Calculated properties

Task: estimate the HSE06 on r2SCAN+rVV10 geometries result for a free-standing (001) slab of polar orthorhombic (Pca21) HfO2 with 2 cation layers (c as polar axis, F⁻ addition and O → F exchange on the (+) and (−) surfaces respectively, 1 each per 26 Å² cell, surface polarity as cut) (remark: not checked against measurements; the film left that phase as it relaxed, and what it became depends on the search; rough, as the bare film leaves this phase).
Answer: reaction energy ΔE_r of the bare film with HF, releasing H2O, per pair of charges placed on the faces (negative if exothermic) -1.412 eV

Q: What does HSE06 on r2SCAN+rVV10 geometries give for a free-standing (001) slab of polar orthorhombic (Pca21) Hf0.5Zr0.5O2 with 6 cation layers (polar axis: c, cation order: alternating Hf/Zr planes, NH3 uptake per face: 1 per 26 Å² cell, face labels: by as-cut polarization) (remark: not checked against measurements; the film left that phase as it relaxed, and what it became depends on the search; rough, as the bare film leaves this phase)?
A: The reaction energy per NH3 taken up by the bare film (negative if exothermic) is -0.991 eV.

Task: estimate the LDA on r2SCAN+rVV10 geometries result for an isolated slab with 5 metal-atom layers built from bulk Fm-3m ZrO2 in the (111) orientation (surface loading of 4 H2O for every 45 Å² of each face) (remark: the same calculation in r2SCAN+rVV10 missed its lab check; the film left that phase as it relaxed, and what it became depends on the search; the bare film was held to its symmetry).
Answer: reaction energy per H2O taken up by the bare film (negative if exothermic) -1.445 eV